DFT results

We ran r2SCAN+rVV10 on the ligand transfer O* + WOF4 → O-WOF3* + F*, which hands F to a top Hf atom (originally bonded to 6 O) on unmodified (-111) face of monoclinic-phase HfO$_{2}$ (lateral cell area of 1.31 nm²) and found that its ZPVE correction to the adsorption energy before reaction is 0.04 eV and its ZPE correction to the reaction energy (separated reactants → product) is 0.05 eV.